Task: estimate the r2SCAN+D3(BJ) result for HfSn₂GeP₄ [Cm, no. 8].
Answer: volume 26 Å³ per atom

Task: estimate the DFT (LDA) result for Hf2RuCu [P4/mmm].
Answer: volume 16 Å³ per atom

Task: estimate the DFT-HSE06 result for TaS [Cm, no. 8].
Answer: volume 16 Å³ per atom

Task: estimate the DFT-PBEsol result for MgRb₂GeTe₄ [I4̄2m, no. 121].
Answer: volume 34 Å³ per atom

Q: What does EAM (force field) give for CuAu₂Pt₃ [P3̄m1, no. 164] (-1% [11̄00] uniaxial strain)?
A: The volume is 15 Å³ per atom.

Q: What does GFN1-xTB (tight binding) give for Ga₅InAs₆ [P31m, no. 157]?
A: The volume is 24 Å³ per atom.

Q: What does PET-OMAD-S (machine-learned potential) give for MoTa₃AsP₃ [Amm2, no. 38]?
A: The volume is 16 Å³ per atom.

Q: What does DFT-PBEsol give for Cd3Pt4Ga [I4/mmm]?
A: The volume is 16 Å³ per atom.